compound	symmetry	case	experiment	functional	remark	result
Rb4ClBr3	Pm-3m	-	-	HSE06 hybrid DFT	-	minimum optical phonon frequency ω_min at the Γ point (imaginary modes negative) 34.05 1/cm
ordered PtGe0.5Si0.5	Fm-3m	-	-	HSE06 hybrid DFT	-	theoretical electronic band gap 0.00 eV
TiAuInGa	Pmmm	-	-	GGA-PBEsol	-	density of electronic states g(E) within roughly 0.4 eV on either side of the Fermi level 0.511 states/eV per atom; highest zone-center phonon frequency of the computed cell 239.8 1/cm; mixing enthalpy with respect to P4/mmm TiAuIn2 and P4/mmm TiAuGa2 27.88 meV atom⁻¹
La2ScCu	P4mm	-	-	DFT-LDA	doubtful	density of electronic states g(E) within roughly 0.2 eV on either side of the Fermi level 1.323 states/eV per atom
TiRu7	Cmm2	-	-	GGA-PBEsol	-	mean atomic volume 13.5 Å³/atom
TaVWRu	P4mm	-	-	GGA-PBEsol	-	ΔEf -0.22 eV atom⁻¹
ZnH4O2Br2	C2/m	-	-	HSE06 hybrid DFT	-	theoretical minimum direct energy gap 4.867 eV
Zr2PdNiZn2In2	P-4m2	-	-	HSE06 hybrid DFT	-	ΔEf -0.46 eV atom⁻¹
Ba2NiCuAs2	P-6m2	on the lattice of Ba2NiAuAs2	-	GGA-PBEsol	-	theoretical electronic band gap 0.00 eV
ordered Mo0.5W0.5Se3	C2/m	-	-	PET-OMAD-S (machine-learned potential)	-	mean atomic volume 21.6 Å³/atom
Ga2TeS	R3m	at 4 GPa	-	MN12-SX	-	theoretical minimum direct energy gap 1.314 eV
MgYIr2Ga2	P-3m1	-1% biaxial strain in the (0001) plane	-	MACE-MPA-0 (machine-learned potential)	-	strain-induced change in total energy 2.562 meV atom⁻¹; mean in-plane normal stress in the tension-positive convention -2.291 GPa
ordered In0.5Ga0.5P0.5Sb0.5	R3m	+3.6% uniaxial strain along [0001]	-	r2SCAN meta-GGA	-	density of electronic states g(E) within roughly 0.2 eV on either side of the Fermi level 0.074 states/eV per atom; strain-induced change in total energy 11.29 meV atom⁻¹; uniaxial stress σ (positive in tension) 3.618 GPa
Ge2CdS2Te	P3m1	-	-	r2SCAN meta-GGA	-	minimum optical phonon frequency ω_min at the Γ point (imaginary modes negative) 30.48 1/cm
ordered Mg0.5Hg0.25Zn0.25Te	Pmm2	-0.8% biaxial strain in the (100) plane	-	HSE06 hybrid DFT	-	theoretical minimum direct energy gap 1.864 eV
Zr3S2Se4	R3	-1% uniaxial strain along [0001]	-	DD-RSH-CAM	-	theoretical minimum direct energy gap 1.914 eV
AgNCO	Cmcm	-0.8% biaxial strain in the (010) plane	-	EV93	-	theoretical minimum direct energy gap 2.563 eV
orthorhombic CaCl2	Pnnm	-	band gap = 10.5 eV (single crystal, XPS and quantum yield)	HSE06 hybrid DFT	-	theoretical minimum direct energy gap 6.957 eV
zircon-type LuPO4	-	-3% uniaxial strain along [001]	-	GGA-PBEsol	-	strain-induced change in total energy 11.03 meV atom⁻¹; uniaxial stress σ (positive in tension) -10.54 GPa
In	Cmcm	-	In (phase not stated): band gap = 0 eV (a metal, no gap)	HSE06 hybrid DFT	-	theoretical electronic band gap 0.00 eV
Ca2ThS4	Cmmm	-4.5% uniaxial strain along [001]	-	HSE06+BSE	-	real part of the complex refractive index at 589 nm with excitonic effects 2.456
MgCdSnSe2S	Cm	-	-	GGA-PBEsol	-	ΔEf -0.73 eV atom⁻¹
AlBNP	Pmc21	+1.5% biaxial strain in the (100) plane	-	GGA-PBEsol	-	theoretical minimum direct energy gap 0.915 eV
Zr2Si	P63/mmc	-	Zr2Si (tetragonal, I4/mcm): resistivity = 49.4 μΩ cm	r2SCAN meta-GGA	doubtful	bulk resistivity at room temperature 40.7 μΩ-cm
LaScF6	Fm-3m	-	-	DD-r2SCANH	-	theoretical minimum direct energy gap 12.76 eV
RbCsS	P4/nmm	-	-	GGA-PBEsol	doubtful	hole conductivity effective mass (directional harmonic mean) 1.980 m_0
SnP	I4mm	-	-	r2SCAN meta-GGA	without LO-TO splitting	highest-frequency Γ mode without LO–TO splitting 251 1/cm
TiNbC2	P-6m2	-	-	DFT-LDA	-	mean atomic volume 12.3 Å³/atom
Zr3Mo2	R-3m	on the lattice of Ti3Mo2	-	PBEsol+DMFT	-	theoretical electronic band gap 0.00 eV
TaIrRuAl	R3m	-	-	r2SCAN meta-GGA	-	density of electronic states g(E) within roughly 0.4 eV on either side of the Fermi level 0.892 states/eV per atom; highest zone-center phonon frequency of the computed cell 304.6 1/cm
In3BSbPAs2	Cm	-	-	HSE06 hybrid DFT	-	density of electronic states g(E) within roughly 0.2 eV on either side of the Fermi level 0.024 states/eV per atom
SrZnAs	C2/m	on the lattice of SrZnP	-	HSE06 hybrid DFT	-	minimum optical phonon frequency ω_min at the Γ point (imaginary modes negative) 97.23 1/cm